Within DFT-r2SCAN, TaB₃ [#166] is found to have a heat of formation of -0.50 eV atom⁻¹. Within DFT-PBEsol, Mg₂ZnHg₄Te₇ [#160] is found to have a heat of formation of -0.36 eV atom⁻¹. Within DFT-r2SCAN, CuAu5 [C2/m] is found to have a heat of formation of -0.01 eV atom⁻¹. Within DFT-PBEsol, Zn₅HgS₆ [#1] is found to have a heat of formation of -0.55 eV atom⁻¹. Within DFT-PBEsol, Pb2CoPO6 [Fm-3m] is found to have a heat of formation of -1.27 eV atom⁻¹. W₂MoTiTe₈ [#156] was studied in r²SCAN+rVV10, where its heat of formation equals -0.28 eV atom⁻¹. Within optPBE-vdW, In₃Cu₂Co₂Sb₃ [#156] is found to have a heat of formation of 0.04 eV atom⁻¹. Within DFT-r2SCAN, Hf5Fe4Al [P4/mmm] (remark: doubtful) is found to have a heat of formation of -0.18 eV atom⁻¹. Within GAM, LaZr₂Sn [#63] is found to have a heat of formation of -0.30 eV atom⁻¹. Within DFT-PBEsol, TaMo₂Si₂C₅ [#156] is found to have a heat of formation of 0.27 eV atom⁻¹. Within DFT-HSE06, CoPdZrSi₂ [#5] (remark: doubtful: it includes the strain energy of another functional's geometry) is found to have a heat of formation of -0.75 eV atom⁻¹. Within DFT-PBEsol, Sr₂HfNbO₆ [#123] is found to have a heat of formation of -3.20 eV atom⁻¹. Within DFT-r2SCAN, AlGeNO₂ [#74] is found to have a heat of formation of -1.39 eV atom⁻¹. SrCo₂SiGe [#107] was studied in DFT-HSE06 (remark: doubtful: a missing or small moment may come from starting with too little spin, or none), where its heat of formation equals -0.26 eV atom⁻¹. 1T-PdSe2 [P-3m1] was studied in optB88-vdW (remark: doubtful: it includes the strain energy of another functional's geometry), where its heat of formation equals -0.27 eV atom⁻¹. Within SevenNet-0 (machine-learned potential), Tl₂SnH₅F [#107] (remark: doubtful: it relaxed to a cell whose proportions differ from the given one's by over 8%) is found to have a heat of formation of -0.09 eV atom⁻¹. Within DFT-PBEsol, Sr₂MnF₆ [#64] is found to have a heat of formation of -3.32 eV atom⁻¹. Within SevenNet-0 (machine-learned potential), Au₈Sn₃ [#12] (remark: doubtful: it relaxed to a cell whose proportions differ from the given one's by over 8%) is found to have a heat of formation of -0.08 eV atom⁻¹. Within DFT-PBEsol, RuCoCu2Al6 [P3m1] is found to have a heat of formation of -0.40 eV atom⁻¹. CeCo₂Al₃ [#191] was studied in DFT-r2SCAN (remark: doubtful), where its heat of formation equals -0.40 eV atom⁻¹. FeRu₃Al₁₂ [#38] was studied in DFT-r2SCAN, where its heat of formation equals -0.45 eV atom⁻¹. BaSr₂ZnSb₂O [#107] was studied in DFT-PBEsol, where its heat of formation equals -1.11 eV atom⁻¹. AuCu₂Al [#216] was studied in DFT (LDA) (remark: doubtful: it includes the strain energy of another functional's geometry), where its heat of formation equals -0.23 eV atom⁻¹. Within r²SCAN+D3(BJ), C₆H₉N₃Se₂ [#4] is found to have a heat of formation of -0.05 eV atom⁻¹.